Computed values

[HSE06 (partly with r2SCAN force constants) + T-matrix and Boltzmann transport] 3C-SiC [F-43m], Ir_C defect, [defect] = 1×10²⁰ cm⁻³, q = +1, ignoring scattering from mobile carriers (remark: the same calculation in r2SCAN missed its lab check on dopants that give free carriers; the defect's scattering is probably a little low; from a small supercell, whose images affect the defect strongly): lattice thermal conductivity at 300 K (with only the defect's force-constant change) = 302 W/(m K)